- RhTi$_{2}$ (I4/mmm), uniaxial strain ε = +1.5% along [001]: r²SCAN DOS near E$_{F}$ (about ±0.2 eV) 0.421 states/eV per atom, average Fermi velocity 4.481 10⁵ m/s, total energy per atom referenced to zero strain 1.826 meV atom⁻¹, uniaxial tensile stress (negative in compression) 2.543 GPa